Computed values

Q: What does LDA give for ordered Zn₂MgIn₀.₂₅Ga₀.₇₅ (P1̄, No. 2) (remark: doubtful: it includes the strain energy of another functional's geometry)?
A: The enthalpy of mixing ΔH_mix from the C2/m end members Zn₂GaMg and Zn₂InMg is 5.737 meV atom⁻¹.